| Formula | Method | Remark | ΔE_ads from the free atom (negative = exothermic) [eV] |
|---|---|---|---|
| a single Ni adatom on two layers of pseudomorphic Ni on Cu(111) | r²SCAN+rVV10 | this method missed its lab check on metal adatoms; the added element's arrangement is assumed | -3.552 |